First-principles data

Fe2ErB2 (No. 139), (100) surface, 7.1 Å thick by PBEsol+DMFT => largest lasting moment of a d shell in the paramagnet 0.986 μB, largest instantaneous moment of a d shell 1.906 μB, mass enhancement of the quasiparticles 2.200